- Cl-terminated Si(100)-(2×1), one Cl per surface dimer atom, Mo(CO)6 adsorbed, 1.18 nm² of surface per supercell: r²SCAN+rVV10 shortest adsorbate–surface O–Cl distance (O of the adsorbate, Cl of the surface) 3.29 Å